{"compound": "Pd₆Mg₂B", "space_group": "Fm-3m, #225", "method": "PBEsol", "Hill-averaged Poisson ratio": 0.339, "polycrystalline longitudinal sound velocity [km s⁻¹]": 5.122, "transverse sound velocity vt of the polycrystalline aggregate [km s⁻¹]": 2.528, "Debye temperature derived from elastic moduli [K]": 348.3}
{"compound": "YbHg₂P₂", "space_group": "P-3m1, #164", "method": "PBEsol", "Hill-averaged Poisson ratio": 0.334, "polycrystalline longitudinal sound velocity [km s⁻¹]": 3.187, "transverse sound velocity vt of the polycrystalline aggregate [km s⁻¹]": 1.590, "Debye temperature derived from elastic moduli [K]": 191.6}
{"compound": "spinel Li₂MoO₄", "method": "PBEsol+U", "Hill-averaged Poisson ratio": 0.274, "polycrystalline longitudinal sound velocity [km s⁻¹]": 5.579, "transverse sound velocity vt of the polycrystalline aggregate [km s⁻¹]": 3.111, "Debye temperature derived from elastic moduli [K]": 470.1}
{"compound": "NbMnIn", "space_group": "P63/mmc", "method": "LDA", "Hill-averaged Poisson ratio": 0.350, "polycrystalline longitudinal sound velocity [km s⁻¹]": 4.952, "transverse sound velocity vt of the polycrystalline aggregate [km s⁻¹]": 2.377, "Debye temperature derived from elastic moduli [K]": 316.3}
{"compound": "Cd₃BiCl₃", "space_group": "Pm, #6", "method": "r²SCAN", "Hill-averaged Poisson ratio": 0.310, "polycrystalline longitudinal sound velocity [km s⁻¹]": 2.126, "transverse sound velocity vt of the polycrystalline aggregate [km s⁻¹]": 1.115, "Debye temperature derived from elastic moduli [K]": 116.2}
{"compound": "Pb₇SnTe₈", "space_group": "Fm-3m, #225", "method": "SOGGA", "Hill-averaged Poisson ratio": 0.248, "polycrystalline longitudinal sound velocity [km s⁻¹]": 3.206, "transverse sound velocity vt of the polycrystalline aggregate [km s⁻¹]": 1.857, "Debye temperature derived from elastic moduli [K]": 192.1}
{"compound": "SrMnSeO₆", "space_group": "P312, #149", "method": "PBEsol", "Hill-averaged Poisson ratio": 0.293, "polycrystalline longitudinal sound velocity [km s⁻¹]": 6.369, "transverse sound velocity vt of the polycrystalline aggregate [km s⁻¹]": 3.445, "Debye temperature derived from elastic moduli [K]": 493.1}
{"compound": "Ba₄Co", "space_group": "Pm-3m, #221", "method": "HSE06", "Hill-averaged Poisson ratio": 0.201, "polycrystalline longitudinal sound velocity [km s⁻¹]": 2.457, "transverse sound velocity vt of the polycrystalline aggregate [km s⁻¹]": 1.504, "Debye temperature derived from elastic moduli [K]": 135.7}
{"compound": "La₂AgHg", "space_group": "Fm-3m, #225", "method": "SG4", "Hill-averaged Poisson ratio": 0.387, "polycrystalline longitudinal sound velocity [km s⁻¹]": 2.922, "transverse sound velocity vt of the polycrystalline aggregate [km s⁻¹]": 1.254, "Debye temperature derived from elastic moduli [K]": 139.9}
{"compound": "WMn₄Al", "space_group": "F-43m, #216", "method": "HSE06", "remark": "doubtful", "Hill-averaged Poisson ratio": 0.234, "polycrystalline longitudinal sound velocity [km s⁻¹]": 4.813, "transverse sound velocity vt of the polycrystalline aggregate [km s⁻¹]": 2.835, "Debye temperature derived from elastic moduli [K]": 370.1}
{"compound": "TiSb", "space_group": "P2₁3, #198", "method": "r²SCAN", "Hill-averaged Poisson ratio": 0.275, "polycrystalline longitudinal sound velocity [km s⁻¹]": 5.141, "transverse sound velocity vt of the polycrystalline aggregate [km s⁻¹]": 2.866, "Debye temperature derived from elastic moduli [K]": 352.1}
{"compound": "Cs₂SeI₆", "space_group": "Fm-3m, #225", "method": "optB88-vdW", "Hill-averaged Poisson ratio": 0.290, "polycrystalline longitudinal sound velocity [km s⁻¹]": 2.254, "transverse sound velocity vt of the polycrystalline aggregate [km s⁻¹]": 1.226, "Debye temperature derived from elastic moduli [K]": 115.9}
{"compound": "Yb₆TaO₁₂", "space_group": "R-3, #148", "method": "MACE-MPA-0 (machine-learned potential)", "Hill-averaged Poisson ratio": 0.328, "polycrystalline longitudinal sound velocity [km s⁻¹]": 3.659, "transverse sound velocity vt of the polycrystalline aggregate [km s⁻¹]": 1.851, "Debye temperature derived from elastic moduli [K]": 259.8}
{"compound": "Mn₃PbGe₂", "space_group": "P6/mmm, #191", "method": "PBEsol", "Hill-averaged Poisson ratio": 0.246, "polycrystalline longitudinal sound velocity [km s⁻¹]": 5.203, "transverse sound velocity vt of the polycrystalline aggregate [km s⁻¹]": 3.018, "Debye temperature derived from elastic moduli [K]": 397.6}
{"compound": "LuLa₃O", "space_group": "Pm-3m, #221", "method": "MACE-MPA-0 (machine-learned potential)", "Hill-averaged Poisson ratio": 0.271, "polycrystalline longitudinal sound velocity [km s⁻¹]": 3.644, "transverse sound velocity vt of the polycrystalline aggregate [km s⁻¹]": 2.043, "Debye temperature derived from elastic moduli [K]": 223.8}
{"compound": "Y₃ZrO", "space_group": "Pm-3m, #221", "method": "r²SCAN", "Hill-averaged Poisson ratio": 0.325}
{"compound": "K2ZrTaO6", "space_group": "Fm-3m", "method": "r²SCAN", "Hill-averaged Poisson ratio": 0.259, "polycrystalline longitudinal sound velocity [km s⁻¹]": 7.445, "transverse sound velocity vt of the polycrystalline aggregate [km s⁻¹]": 4.246, "Debye temperature derived from elastic moduli [K]": 587.9}
{"compound": "Ca₂AlNbO₆", "space_group": "Fm-3m, #225", "method": "PBEsol", "Hill-averaged Poisson ratio": 0.255, "polycrystalline longitudinal sound velocity [km s⁻¹]": 8.693, "transverse sound velocity vt of the polycrystalline aggregate [km s⁻¹]": 4.986, "Debye temperature derived from elastic moduli [K]": 736.7}
{"compound": "TaIrCu4", "space_group": "F-43m", "method": "r²SCAN", "Hill-averaged Poisson ratio": 0.315, "polycrystalline longitudinal sound velocity [km s⁻¹]": 5.147, "transverse sound velocity vt of the polycrystalline aggregate [km s⁻¹]": 2.676, "Debye temperature derived from elastic moduli [K]": 383.6}
{"compound": "NaSrGeNbO₆", "space_group": "F-43m, #216", "method": "PBEsol", "Hill-averaged Poisson ratio": 0.250, "polycrystalline longitudinal sound velocity [km s⁻¹]": 7.984, "transverse sound velocity vt of the polycrystalline aggregate [km s⁻¹]": 4.612, "Debye temperature derived from elastic moduli [K]": 675.4}
{"compound": "KBaAs", "space_group": "F-43m, #216", "method": "LDA", "Hill-averaged Poisson ratio": 0.308, "polycrystalline longitudinal sound velocity [km s⁻¹]": 3.352, "transverse sound velocity vt of the polycrystalline aggregate [km s⁻¹]": 1.766, "Debye temperature derived from elastic moduli [K]": 176.9}
{"compound": "MgMo₅S₈", "space_group": "F-43m, #216", "system": "in the MgMo₅Se₈ lattice", "method": "PBEsol", "Hill-averaged Poisson ratio": 0.249, "polycrystalline longitudinal sound velocity [km s⁻¹]": 4.989, "transverse sound velocity vt of the polycrystalline aggregate [km s⁻¹]": 2.885, "Debye temperature derived from elastic moduli [K]": 345.1}
{"compound": "KSbF₆", "space_group": "Fm-3m, #225", "method": "PBEsol", "Hill-averaged Poisson ratio": 0.346}
{"compound": "Ti₂PtS₆", "space_group": "P-3m1, #164", "system": "in the Hf₂PtS₆ lattice", "method": "rev-vdW-DF2", "Hill-averaged Poisson ratio": 0.146}
{"compound": "CrMo3", "space_group": "Fm-3m", "system": "at 5 GPa", "method": "vdW-DF2", "Hill-averaged Poisson ratio": 0.310, "polycrystalline longitudinal sound velocity [km s⁻¹]": 6.472, "transverse sound velocity vt of the polycrystalline aggregate [km s⁻¹]": 3.395, "Debye temperature derived from elastic moduli [K]": 454.4}
{"compound": "PtCoAl", "space_group": "P6₃/mmc, #194", "method": "PBEsol", "Hill-averaged Poisson ratio": 0.326, "polycrystalline longitudinal sound velocity [km s⁻¹]": 5.081, "transverse sound velocity vt of the polycrystalline aggregate [km s⁻¹]": 2.582, "Debye temperature derived from elastic moduli [K]": 368.1}
{"compound": "Li₉NTe₃", "space_group": "Pm-3m, #221", "method": "WC", "Hill-averaged Poisson ratio": 0.197, "polycrystalline longitudinal sound velocity [km s⁻¹]": 4.484, "transverse sound velocity vt of the polycrystalline aggregate [km s⁻¹]": 2.753, "Debye temperature derived from elastic moduli [K]": 349.0}
{"compound": "Cs₂NaIrO₆", "space_group": "Fm-3m, #225", "method": "PBEsol", "Hill-averaged Poisson ratio": 0.277, "polycrystalline longitudinal sound velocity [km s⁻¹]": 3.501, "transverse sound velocity vt of the polycrystalline aggregate [km s⁻¹]": 1.946, "Debye temperature derived from elastic moduli [K]": 256.4}
{"compound": "TiTaCo6", "space_group": "Fm-3m", "method": "r²SCAN", "Hill-averaged Poisson ratio": 0.265, "polycrystalline longitudinal sound velocity [km s⁻¹]": 6.442, "transverse sound velocity vt of the polycrystalline aggregate [km s⁻¹]": 3.642, "Debye temperature derived from elastic moduli [K]": 535.6}
{"compound": "Cs2PdF6", "space_group": "Fm-3m", "system": "on the lattice of Fr2PdF6", "method": "PBEsol", "Hill-averaged Poisson ratio": 0.283, "polycrystalline longitudinal sound velocity [km s⁻¹]": 2.213, "transverse sound velocity vt of the polycrystalline aggregate [km s⁻¹]": 1.217, "Debye temperature derived from elastic moduli [K]": 146.2}
{"compound": "Rb₂SeI₆", "space_group": "Fm-3m, #225", "method": "r²SCAN", "Hill-averaged Poisson ratio": 0.290, "polycrystalline longitudinal sound velocity [km s⁻¹]": 2.131, "transverse sound velocity vt of the polycrystalline aggregate [km s⁻¹]": 1.158, "Debye temperature derived from elastic moduli [K]": 110.4}
{"compound": "Co₂AgCu", "space_group": "P4mm, #99", "method": "PBEsol", "Hill-averaged Poisson ratio": 0.324, "polycrystalline longitudinal sound velocity [km s⁻¹]": 5.142, "transverse sound velocity vt of the polycrystalline aggregate [km s⁻¹]": 2.624, "Debye temperature derived from elastic moduli [K]": 379.4}